Calculated properties

Calculations on the reaction O-Ti(C5H5)(NMe2)2* + NH3 → O-Ti(C5H5)(NH2)(NMe2)* + HNMe2 (co-reactant's ligand exchange; following O-H* + TiCp(NMe2)3 → O-Ti(C5H5)(NMe2)2* + HNMe2; the grafted Ti is bonded to one O of the surface) on α-cristobalite SiO2(101) with a single-silanol density of 4.9 nm⁻² (periodic cell with a 1.63 nm² cross section) with rev-vdW-DF2//r²SCAN+rVV10 (remark: not checked against measurements) yield an energy of adsorption of the unreacted species (exothermic taken as negative) of -0.72 eV, a ΔE from infinitely separated reactants to infinitely separated products of 0.23 eV, an E(separated products) − E(separated reactants) at the best site found of -0.05 eV, a net energy change for adsorption plus surface reaction, starting from separated reactants and excluding product desorption of -0.01 eV and an energy required to desorb the gaseous product of 0.25 eV.